Computed values

DD-r2SCAN gives an In-site vacancy in InGaZnO4 (P2/m) (ordered-cation cell, In site, coordination number 6 (O), d_avg = 2.19 Å, M = 1 μB (q = 0), M = 2 μB (q = -1), metastable at q = 0) (remark: may be a broken-symmetry spin state; one charge is never the lowest (negative U)) a transition level above valence band (0/-1) of 1.28 eV and a transition level below conduction band (0/-1) of 2.80 eV.
HSE06 predicts that Ti at the B position in zinc-blende BP (F-43m) (remark: less sure for a partly filled d or f shell; this method missed its lab check) has a transition level above valence band (+1/0) of 1.18 eV and a transition level below conduction band (+1/0) of 0.78 eV.
HSE06 gives Ru at the In position in cubic In2O3 (lowest-energy structure taken separately for each charge) (remark: not checked against measurements) a transition level above valence band (+1/0) of 2.47 eV, a pressure coefficient of the transition level's height above the valence band (+1/0) of 3 meV/GPa and a pressure coefficient of the transition level's depth below the conduction band (+1/0) of 34 meV/GPa.
DD-r2SCAN predicts that a substitutional Mg atom in cubic diamond (C) (lowest-energy structure taken separately for each charge) has a transition level above valence band (0/-1) of 2.25 eV, a pressure coefficient of the transition level's height above the valence band (0/-1) of 1 meV/GPa and a pressure coefficient of the transition level's depth below the conduction band (0/-1) of 4 meV/GPa.
r2SCAN with HSE06 band edges gives S on N's site in Si2ON2 (Cmc21) (remark: the host's gap may be too narrow; the carriers probably lie mostly on the host's atoms; this method missed its lab check) a transition level above valence band (+1/-1) of 4.66 eV and a transition level below conduction band (+1/-1) of 1.96 eV.
r2SCAN with HSE06 band edges predicts that Re on C's site in 4H-SiC (P63mc) (on the 2a site with 4 Si neighbours at a mean 1.89 Å) (remark: spin-orbit coupling matters here, and is left out; less sure for a partly filled d or f shell; an unsure finite-size correction; a charge may not be stable; the host's gap may be too narrow) has a transition level above valence band (+3/+2) of 0.67 eV and a transition level below conduction band (+3/+2) of 2.47 eV.
G0W0 from r2SCAN + r2SCAN+rVV10 relaxation energies gives a F interstitial in cristobalite-like GeSe2 (I-42d) (remark: a lower state may be missing; not converged with the cell's size; not checked against measurements) a transition level above valence band (+1/-1) of 1.09 eV.
HSE06 predicts that Mo on Ti's site in rutile TiO2 (P42/mnm) (remark: less sure for a partly filled d or f shell; the host's gap is unsure) has a transition level above valence band (+2/+1) of 2.18 eV and a transition level below conduction band (+2/+1) of 1.23 eV.
r2SCAN with HSE06 band edges predicts that C at the O position in rhombohedral YOF (R-3m) (remark: a charge may not be stable; the host's gap may be too narrow) has a transition level above valence band (+2/+1) of 3.23 eV, a transition level below conduction band (+2/+1) of 3.41 eV, a transition level above valence band (+1/0) of 3.44 eV, a transition level below conduction band (+1/0) of 3.20 eV, a transition level above valence band (0/-1) of 3.56 eV and a transition level below conduction band (0/-1) of 3.08 eV.
G0W0 from r2SCAN + r2SCAN+rVV10 relaxation energies predicts that B at the Mo position in 2H-MoSe2 (remark: a charge may not be stable; a lower state may be missing; not converged with the cell's size; not checked against measurements) has a transition level above valence band (-1/-2) of 1.11 eV.
HSE06 gives a vacancy of Mg next to a vacancy of Mg in MgO (Fm-3m) (in its lowest form at each charge) (remark: the pair may not be bound; not checked against measurements) a transition level above valence band (-2/-3) of 2.03 eV.
dielectric-dependent range-separated hybrid r2SCAN predicts that free-standing 2H-MoS2 monolayer with Sc at the Mo site (remark: such values missed their lab check) has a transition level above valence band (-1/-2) of 2.34 eV, a transition level below conduction band (-1/-2) of 0.41 eV and a transition level relative to the vacuum level (-1/-2) of -4.32 eV.
DD-RSH-CAM gives Be on Zr's site in monoclinic ZrO2 (P21/c) a transition level above valence band (+2/+1) of 1.59 eV and a transition level below conduction band (+2/+1) of 4.70 eV.
r2SCAN+rVV10 predicts that Bi_O in free-standing monolayer BiOCl (remark: the same atoms are lower as another defect; such values missed their lab check) has a transition level above valence band (+1/-1) of 1.97 eV, a transition level below conduction band (+1/-1) of 1.23 eV and a transition level relative to the vacuum level (+1/-1) of -5.74 eV.
HISS gives a Zn interstitial in diamond-cubic Ge (total magnetic moment 0 μB for q = +2 and 1 μB for q = +1) (remark: this method missed its lab check) a transition level above valence band (+2/+1) of 0.24 eV and a transition level below conduction band (+2/+1) of 0.82 eV.
HSE06 predicts that Sn on Se's site in zinc-blende ZnSe (F-43m) (remark: a charge may not be stable; the host's gap may be too narrow) has a transition level above valence band (-1/-2) of 2.31 eV and a transition level below conduction band (-1/-2) of 0.11 eV.